1. clean W(110), ordered monolayer of the carboxylic acid C19H38O2 (R-COOH → RCOO* + ½ H2, R = octadecyl), 1-molecule cell, 4.72 molecules/nm²: rev-vdW-DF2 number of gauche bonds in the tails 0 per cell, mean number of bonds to the surface 2 per molecule, mean bond length from the molecule's O to the surface's W 2.10 Å
2. clean Cu(100), ordered monolayer of the amine C18H39N (R-NH2 → RNH2*, R = octadecyl), 1-molecule cell, 3.94 molecules/nm²: rev-vdW-DF2 number of gauche bonds in the tails 0 per cell, mean number of bonds to the surface 1 per molecule, bond length from the molecule's N to the surface's Cu 2.12 Å
3. alpha-phase Al2O3 with a clean exposed (0001) plane, ordered monolayer of the amine C4H11N (R-NH2 → RNH2*, R = butyl), 1-molecule cell, 5.11 molecules/nm²: rev-vdW-DF2 number of gauche bonds in the tails 0 per cell, mean number of bonds to the surface 1 per molecule, bond length from the molecule's N to the surface's Al 2.03 Å
4. clean monoclinic HfO2(-111), ordered monolayer of the alcohol C18H38O (R-OH → RO* + H*, R = octadecyl, H* on a surface anion), 2-molecule cell, 4.58 molecules/nm²: rev-vdW-DF2 (remark: protons moved, so the layer isn't quite the equation's product) number of gauche bonds in the tails 0 per cell, mean number of bonds to the surface 1 per molecule, mean bond length from the molecule's O to the surface's Hf 2.18 Å
5. bare TiN(100), ordered monolayer of the phosphonic acid C4H11O3P (R-PO(OH)2 → RPO3H* + ½ H2, R = butyl), 4.48 molecules per nm², 2 per cell: rev-vdW-DF2 number of gauche bonds in the tails 0 per cell, mean number of bonds to the surface 2 per molecule, mean bond length from the molecule's O to the surface's Ti 2.07 Å
6. clean Co(0001), ordered monolayer of the thiol C12H23F3S (R-SH → RS* + ½ H2, R = 12,12,12-trifluorododecyl), 1-molecule cell, 3.17 molecules/nm²: rev-vdW-DF2 number of gauche bonds in the tails 0 per cell, mean number of bonds to the surface 3 per molecule, mean bond length from the molecule's S to the surface's Co 2.30 Å
7. bare Ru(0001), ordered monolayer of the alcohol C4H10O (R-OH → RO* + ½ H2, R = butyl), 3.97 molecules per nm², 1 per cell: rev-vdW-DF2 number of gauche bonds in the tails 0 per cell, mean number of bonds to the surface 3 per molecule, mean bond length from the molecule's O to the surface's Ru 2.18 Å